Pb4SeS3 in Pm-3m, neutral Se vacancy, 32-atom cell, from the pure elements by PET-OMat-S (machine-learned potential) => ΔEf 2.01 eV
Cd2HgS2Se in P3m1, trigonal, neutral Hg-on-Cd antisite defect (next to 3 S and 1 Se), relative to the pure elements, supercell of 24 atoms by PBE => ΔEf 0.90 eV
GeSi2N4 in Cc, neutral Si vacancy (site 1 of 2), 28-atom cell, from the pure elements by r2SCAN (remark: doubtful: it includes the strain energy of another functional's geometry) => ΔEf 10.22 eV
GaAl2B3N6 in Cm, monoclinic, neutral vacancy on the N sublattice (next to 2 Al and 2 B), relative to the pure elements, supercell of 36 atoms by PBEsol => ΔEf 4.10 eV
LiLu4AlSe8 in F-43m, cubic, neutral Cu at an interstitial site, relative to the pure elements, supercell of 28 atoms by PET-OMAD-S (machine-learned potential) => ΔEf 0.47 eV
ordered Cd0.5Zn0.5S0.75Se0.25 in P3m1, trigonal, neutral vacancy on the S sublattice (next to 4 Cd), relative to the pure elements, supercell of 32 atoms by PET-OMat-S (machine-learned potential) => ΔEf 2.60 eV
ordered In0.5Ga0.5As0.25Sb0.75 in R3m, rhombohedral, neutral vacancy on the Ga sublattice (next to 1 As and 3 Sb), relative to the pure elements, supercell of 32 atoms by PBE => ΔEf 2.35 eV
Sr2PdO3 in Immm, orthorhombic, neutral vacancy on the O sublattice (next to 2 Pd), relative to the pure elements, supercell of 30 atoms by MACE-MPA-0+D3(BJ) (machine-learned potential) => ΔEf 2.89 eV
NbWSe2Te2 in P-6m2, hexagonal, neutral Nb-on-W antisite defect, relative to the pure elements, supercell of 24 atoms by r2SCAN (remark: doubtful: it includes the strain energy of another functional's geometry) => ΔEf -1.67 eV
NbAl12 in Im-3, cubic, neutral Al self-interstitial, Al-rich case, periodic cell with 26 atoms by optB88-vdW (remark: doubtful: it includes the strain energy of another functional's geometry) => ΔEf 1.52 eV
SnSi2Ge3 in P3m1, trigonal, neutral Sn-on-Si antisite defect (site 2 of 2), relative to the pure elements, supercell of 24 atoms by r2SCAN => ΔEf 0.10 eV
Zn2SiO4 in I-42d, neutral H interstitial, 28-atom cell, from the pure elements by PBEsol => ΔEf 1.71 eV